ScInS2 [R3m] by PBEsol (remark: without LO-TO splitting) => top zone-centre optical mode 315 cm^-1
CoNi2Cu3Sn6 intermetallic [R-3] by rVV10 (remark: doubtful: it includes the strain energy of another functional's geometry) => ΔEf -0.1 eV/atom
CdSbSe3 [R-3] by LDA => bulk modulus B0 31 GPa
Nb4InSiC2 [P-6m2] by MACE-MPA-0 (machine-learned potential) => bulk modulus B0 166 GPa
Ga5AlP2As4 [R3], +3.6% uniaxial strain along [1-100] by r2SCAN => mean atomic volume 22 Å³ per atom
AlSnS2 (aluminum tin sulfide) [I4/mcm] by PBEsol => mean atomic volume 23 Å³ per atom
SrAu2Si2 (strontium gold silicide) [I4/mmm], lattice parameters set to SrCu2Si2 values by PBEsol => ρab (phonon-limited, 300 K) 9.819 μΩ·cm, e-ph resistivity at 300 K (I ∥ c) 6.043 μΩ·cm, EPC constant λ 0.231, 300 K electron mean free path 18.02 nm
TiAg3Te4 (titanium silver telluride) [P-43m] by mBEEF => ΔEf -0.4 eV/atom
ordered Mg0.4Zn0.6O [I-4m2], under biaxial strain of -1% in the (001) plane by r2SCAN => out-of-plane strain normal to (001) 1.443 %
PdAu intermetallic [R-3m] by PBEsol+DMFT => maximum long-time d-shell magnetic moment in the paramagnetic phase 0.055 Bohr magnetons, largest unscreened (instantaneous) d-shell local moment 0.640 Bohr magnetons, mass enhancement m*/m 1.079
PtPdCoNi3 intermetallic [R3m] by PET-OMat-S (machine-learned potential) => Debye temperature from elastic constants 341.4 K
Cs2MnCl4Br2 [I4/mmm] by rSCAN (remark: doubtful) => hole eff. mass (directional harmonic avg.) 1.832 mₑ
CaGeBr4 [C2/m] by RS-DDH => calculated energy band gap 4.1 eV
Y3ScCu4 intermetallic [P4/mmm], lattice parameters set to Y3ScIr4 values by r²SCAN+SOC => average DOS within approximately ±0.2 eV of the Fermi level 0.573 states/eV per atom
BaInSb (barium indium antimonide) [P3m1] by r2SCAN => hole eff. mass (directional harmonic avg.) 0.215 mₑ
CaCl2 [Fm-3m] by r²SCAN+D3(BJ) (remark: doubtful: it includes the strain energy of another functional's geometry) => ΔEf -2.8 eV/atom; vs experiment: CaCl2 (Pnnm): formation enthalpy -795.4 kJ/mol, or -2.748 eV/atom (298 K)